Simulation summary

At the DD-PBE0 on HSE06 geometries level, Pd_{Si} in diamond cubic silicon (Fd-3m) (charge +1, spin 1/2, about C3v symmetry, nucleus: Si with 4 Si at 2.35 to 2.36 Å, 5.85 Å from the atom with the most spin, mean of 3 alike) (remark: the isotropic part lacks core polarization) shows an isotropic ²⁹Si hyperfine coupling a of -6.65 MHz and an axial ²⁹Si hyperfine coupling b (A∥ = a + 2b) of -1.66 MHz.